DFT results

* ZrO2:(Sc,Ta) in the polar Pca2₁ phase, on 12.5% and 12.5% of cation sites respectively, stress-free cell, one SQS of composition Zr24Sc4Ta4O64, uniform +P to -P reversal, polar ↔ spacer layers: PBEsol (remark: not checked against measurements; another path to the same state is lower) transition-state energy for polarization switching, relative to the initial polar state 81.4 meV per formula unit
* r-TiO2 (rutile phase), (100) film strained 25% of the way to the lattice of WO2, space group Pnnm, the ideal rutile cell's axes: r2SCAN+rVV10 (remark: this method missed its lab check; r2SCAN+rVV10 missed a lab check of how strain shifts anatase's soft mode; undoped rutile TiO2 comes out much too soft) ω_soft (E ∥ a) 123 1/cm, soft-mode frequency along the b axis 109 1/cm, frequency of the c-polarised soft phonon 132 1/cm, soft-mode fraction of the ionic dielectric constant along a 0.98, relative contribution of the soft mode to the lattice dielectric constant along b 0.99, soft-mode fraction of the ionic dielectric constant along c 1